[rev-vdW-DF2] NH3 adsorbed on Ru(10-15) precovered with 2.2 tmm per nm², 1.35 nm² cell, tmm: trimethylenemethane (remark: the layer rearranges into a lower form than its reference; the layer has a lower arrangement that the search missed; the search may have missed a lower arrangement of the layer): shortest bond from adsorbate N to surface Ru = 2.21 Å, longest N-H bond length within the adsorbate = 1.03 Å